{"formula": "reaction Ir(C2H4)2(acac)* → Ir(CH3C(O)CHC(CH2)O)(C2H4)2* + H* on Ir(100)", "case": "acac: acetylacetonate", "xc": "harmonic transition-state theory on optB88-vdW//rev-vdW-DF2", "remark": "the same calculation in rev-vdW-DF2 missed its lab check on barriers; it probably has a faster way to split", "log10 kf(200 °C) in s⁻¹": 6.8, "log10 kf(300 °C) in s⁻¹": 7.9, "log10 kf(400 °C) in s⁻¹": 8.6, "log10 of the reactive sticking coefficient at 300 °C": 0.0}
{"formula": "the reaction (CH3)3CNH2* → (CH3)3CNH* + H* on Mo(110) precovered with 3.6 PF3 per nm²", "case": "1.12 nm² cell", "xc": "harmonic transition-state theory on rev-vdW-DF2", "remark": "this method missed its lab check on clean surfaces' barriers; may be too fast, as any rise to the separated fragments isn't counted", "log10 kf(200 °C) in s⁻¹": 5.3, "log10 kf(300 °C) in s⁻¹": 6.6, "log10 kf(400 °C) in s⁻¹": 7.6}
{"formula": "the reaction Rh(EtCp)(chd)* → Rh(EtCp)* + chd* on Rh(100)", "case": "chd: 1,3-cyclohexadiene", "xc": "harmonic transition-state theory on RPBE//rev-vdW-DF2", "remark": "the path may rise further; only an estimate, as no saddle converged; the reactant is unbound in this method, so this means little", "log10 kf(200 °C) in s⁻¹": 9.7, "log10 kf(300 °C) in s⁻¹": 10.2, "log10 kf(400 °C) in s⁻¹": 10.5}
{"formula": "reaction CH3OH* → CH3O* + H* on Ru(10-15) precovered with 1.2 DMBD per nm²", "case": "1.69 nm² cell, dmbd: 2,3-dimethylbutadiene", "xc": "harmonic transition-state theory on RPBE//rev-vdW-DF2", "log10 kf(200 °C) in s⁻¹": 8.0, "log10 kf(300 °C) in s⁻¹": 8.8, "log10 kf(400 °C) in s⁻¹": 9.4, "log10 of the reverse rate coefficient in s⁻¹ per surface site at 300 °C, for unit coverages of the reacting species": 0.3}